Compound & Symmetry & Case & Functional & Remark & Result \\
\hline
initially bare wurtzite ZnO(10-10), then modified (O replaced by 2 F: 4.5 per nm²) & - & recoil ejection of ZnF from the surface, kick along the outward normal to the group ZnF as a whole with ligands that it shared with its neighbours, which has 1 Zn-O, 4 Zn-F and 1 F-Zn bonds to the surface and whose Zn lies 0.88 Å below the highest atom, 1.34 nm² cell at 0 K & RPBE on r2SCAN geometries & not checked against measurements & frozen-geometry removal energy E_rem of neutral ZnF 6.15 eV \\
ordered Hf0.5Zr0.5O2 & Pc & vacancy–Ga defect pair (VO–GaHf), O site, CN = 2 Hf + 1 Zr, ⟨d⟩ = 2.11 Å, M = 1 μB (q = -2) and 0 μB (q = -3) & HISS & it has rearranged away from the named sites; this method missed its lab check & (-2/-3) charge transition level above the VBM 5.93 eV; (-2/-3) charge transition level below the CBM 0.56 eV \\
gaseous AlF3(py) & - & name: trifluoro(pyridine)aluminium & binary-encounter-Bethe (BEB) theory on G0W0 levels//ωB97X-D3(BJ) & not checked against measurements & energy of the electron-impact ionisation cross-section maximum 90 eV \\
interstitial O at the Σ5 (210)[001] symmetric tilt grain boundary in fcc Cu & - & one O atom per 0.14 nm² of boundary, pulled along its normal at 0 K with the lateral lattice held, 30-site bicrystal 3.6 Å across at its narrowest with boundaries 12 Å apart, strain counted from the clean bicrystal's length, tension positive & DFT (PBEsol) & a rearranged structure's, as it has already given way in part & normal traction at 18% strain 10.3 GPa; normal traction at 21% strain 13.2 GPa \\
one Cs atom on free-standing monolayer GaS with one S vacancy in the upper face & - & at the transition state for passing through & r2SCAN+rVV10 & - & z − z_mid, with z_mid the mid-plane of the sheet -0.01 Å; Bader partial charge of cesium 0.68 e; atomic moment of cesium by Hirshfeld analysis 0.05 Bohr magnetons; net spin magnetization 1 Bohr magnetons; minimum Cs–Ga distance 2.83 Å; minimum Cs–S distance 3.19 Å \\
surface step Rh(acac)3* + O* → Rh(acac)2* + CH3C(O)2CHC(CH3)O* on the rhodium (100) surface & - & acac: acetylacetonate & optB88-vdW//rev-vdW-DF2 & this method puts whole depositions too far uphill & ΔE_rxn (species adsorbed separately) -1.05 eV \\
monoclinic ZrO2 & P21/c & Pt at the Zr position (PtZr), spin-polarized, total moment 1 μB at charge state -3 and 0 μB at charge state -4, not the lowest-energy structure but a metastable one at charge state -4 & r2SCAN meta-GGA & one charge is never the lowest (negative U); it has rearranged away from the named sites & configuration coordinate displacement ΔQ for the -3/-4 transition 6.15 amu^½ Å; maximum ionic displacement between the -3 and -4 charge states 0.38 Å \\
Sr-substituted Pbca Hf0.5Zr0.5O2 (antipolar orthorhombic), Sr/(all cations) = 3.12%, compensating O vacancy site fraction = 1.56% & - & in-plane cell vectors of the polar phase's (111) plane scaled by +3% biaxial strain, own orientation of lowest energy, one special quasi-random Zr16Hf15SrO63 cell & r2SCAN+rVV10 & not checked against measurements & energy difference from the polar Pca2_1 film, E − E_film(Pca2_1) 0.5 meV per formula unit \\
diamond-cubic Ge & Fd-3m & In on Ge's site next to a vacancy of Ge, at the measured lattice, charge 0, spin 1/2, about C2h symmetry, nucleus: Ge with 4 Ge at 2.45 to 2.46 Å, 8.22 Å from the atom with the most spin, mean of 2 alike & PBEsol on HSE06 geometries & probably depends on the cell's size; sensitive to the k-mesh; the isotropic part lacks core polarization & isotropic component of the germanium-73 hyperfine tensor -4.66 MHz; anisotropic ⁷³Ge hyperfine coupling constant b (A∥ = a + 2b) -0.16 MHz \\
bare (100) face of Si with tilted dimers in p(2×2) periodicity & - & one impact of a neutral 50 eV Ar atom, incident at 75° from the normal, on a line that passes 0.90 Å from Si at the top and 1.96 Å from Si 0.7 Å below the top, slab at 0 K & PBEsol on r2SCAN geometries & not checked against measurements; one trajectory, not a mean; too near zero to tell its sign & reaction energy for initial slab + free projectile → relaxed slab + outgoing species at rest 0.08 eV \\
amorphous In-Ga-Zn oxide (In:Ga:Zn = 1:3:2) & - & Ga atom (bonded to 4 O; 3.92 Å from the defect) at an O vacancy (charge 0; the missing O was bonded to 1 In, 1 Ga and 2 Zn; nearest metals In at 1.5 Å, Zn at 1.8 Å, Ga at 2.0 Å, Zn at 2.5 Å and Ga at 3.6 Å) & r2SCAN meta-GGA & such values missed their lab check; a learned potential made the glass & ⁷¹Ga QCC (C_Q) 18.7 MHz; electric field gradient asymmetry parameter 0.05 \\
second transition state in the aqueous cleavage of the B-O bond of B(OH)2-OSi(OH)3 (a cluster model of borosilicate glass) by H3PO4 & - & 4 further explicit waters, etchant at 1 mol/L, associative path; at this point: H transfer & B3LYP-D4/C-PCM & - & internuclear distance of the scissile B–O bond to the leaving group 1.548 Å; modulus of the imaginary frequency ωi 552 1/cm \\
Al & Fm-3m & solute Cu on the (111) surface, unreconstructed, with the B step (close-packed, with a triangular microfacet), on the vicinal (332) surface with terraces 13.1 Å wide, one Cu per 8.5 Å of step, with Cu in place of a step-edge Al atom & DFT (PBEsol) & - & height relative to the unrelaxed step edge -0.40 Å; lateral offset from the unrelaxed step edge toward the lower terrace -0.43 Å; minimum Cu-Al distance 2.43 Å \\
amorphous indium gallium oxide with an atomic In:Ga ratio of 1:5 & - & O atom (bonded to 3 Ga; 3.50 Å from the defect) at an O vacancy (charge +2; the missing O was bonded to 3 Ga; nearest metals Ga at 1.9 Å, Ga at 2.2 Å, Ga at 2.8 Å, Ga at 3.0 Å and Ga at 3.3 Å) & LAK on r2SCAN geometries & such values missed their lab check; a learned potential made the glass; includes a lasting rearrangement of the glass & electric quadrupole coupling constant C_Q of the O-17 nucleus 5.57 MHz \\
amorphous gallium zinc oxide with an atomic Ga:Zn ratio of 1:5 & - & O atom (bonded to 1 Ga and 2 Zn; 3.40 Å from the defect) at an O vacancy (charge 0; the missing O was bonded to 2 Ga and 1 Zn; nearest metals Ga at 1.3 Å, Ga at 1.5 Å, Zn at 2.6 Å, Zn at 3.1 Å and Zn at 3.1 Å) & HSE06 on r2SCAN geometries & such values missed their lab check; a learned potential made the glass & electric quadrupole coupling constant C_Q of the O-17 nucleus 4.18 MHz \\
diamond (C) & - & substitutional Au atom (AuC), net spin moment: 2 μB for charge -1, 1 μB for charge -2 & r2SCAN meta-GGA & this method missed its lab check & (-1/-2) charge transition level above the VBM 4.12 eV; (-1/-2) charge transition level below the CBM 0.24 eV \\